Calculated properties

LDA run on AlGa2In2N5 (Imm2, no. 44) finished: electron effective mass m* = 0.12 mₑ
PBEsol run on FeRuV2 (P4/mmm, no. 123), biaxial ε∥ = -0.8%, (100) plane finished: electronic DOS in a window of about ±0.2 eV centered on the Fermi energy = 1.240 states/eV per atom, spin polarization near the Fermi level = 43.76 %, largest on-site spin moment = 1.239 μB, strain-induced change in total energy = 1.779 meV/atom, mean biaxial stress (tension positive) = -2.651 GPa